Q: What does DFT (PBEsol) give for an ordered alloy formed by replacing 1 out of every 16 Si atoms with Mg in silicon (Si) in Fd-3m, #227 (neutral Si15Mg supercell, space group F-43m, (111)[11-2] shear, all other stress components relaxed) (remark: not checked against measurements; the pure host may fail in another way; the functionals may not fail in the same way; earlier instabilities weren't tested)?
A: The Δτ_ideal/τ_ideal(pure host) is -81.4 %.

Q: What does RPBE-D3//r2SCAN+rVV10 give for hexafluoroacetylacetone (enol) adsorbed on hydroxylated monoclinic HfO2(-111), with 2.3 terminal OH and 2.3 bridging OH per nm² (coverage 0.76 per nm², intact) (remark: not checked against measurements; at best metastable, as a reacted form is lower in r2SCAN+rVV10; a bond of the surface opens)?
A: The electronic adsorption energy ΔE_ads, exothermic negative is -0.78 eV.